Ni(CH₂CHCH₂)₂/SiH₂Cl₂ thermal ALD process for Ni₂Si on Ni-terminated δ-Ni₂Si(100) (indexed with b < a < c), doses: 10 Pa for 2 s then 100 Pa for 10 s, with 5 s purges; a mean-field microkinetic model on rev-vdW-DF2 (worse than guessing on published processes) (remark: this model missed its lab check; growth from the precursor alone may be false; the precursor already loosens a ligand as it lands; the model has no sink for the precursor's carbon, so any that stays limits growth; some by-products' volatility is assumed; by-products leave only because the model's crowding weakens their binding; unlimited, CVD-like growth from an endless supply of gas, off the film's composition, with solid C favoured; the amount may depend on the film's assumed reach); net Ni loading per cycle at T = 200 °C: 40 atoms/nm²; net Si loading per cycle at T = 200 °C: 78 atoms/nm²; net Ni loading per cycle at T = 300 °C: 670 atoms/nm²; net Si loading per cycle at T = 300 °C: 1300 atoms/nm²
thermal ALD of NiSi on Ni/Si-terminated NiSi(111) using Ni(CO)₄ and then SiH₃N(CH₃)₂, doses: 10 Pa for 2 s then 100 Pa for 10 s, with 5 s purges; a mean-field microkinetic model on rev-vdW-DF2 (worse than guessing on published processes) (remark: this model missed its lab check; growth from the precursor alone may be false; the model has no sink for the precursor's carbon, so any that stays limits growth; saturation is unsure, as dense layers rebuild the surface; no growth of NiSi, with solid C favoured; that may be false, as this functional puts deposition too far uphill; not yet steady); net Ni loading per cycle at T = 100 °C: 0.00 atoms/nm²; net Si loading per cycle at T = 100 °C: 0.00 atoms/nm²; net Ni loading per cycle at T = 200 °C: 0.00 atoms/nm²; net Si loading per cycle at T = 200 °C: 0.00 atoms/nm²
thermal ALD of NiSi2 on Si-terminated NiSi2(111) from Ni(CH2CHCH2)2, then SiH4, doses: 10 Pa for 2 s then 100 Pa for 10 s, with 5 s purges; a mean-field microkinetic model on RPBE//rev-vdW-DF2 (worse than guessing on published processes) (remark: this model missed its lab check; growth from the precursor alone may be false; the model has no sink for the precursor's carbon, so any that stays limits growth; saturation is unsure, as dense layers rebuild the surface; no growth of NiSi2, with solid C favoured; that may be false, as this functional puts deposition too far uphill; not yet steady); net Ni loading per cycle at T = 200 °C: 0.039 atoms/nm²; net Si loading per cycle at T = 200 °C: 0.00 atoms/nm²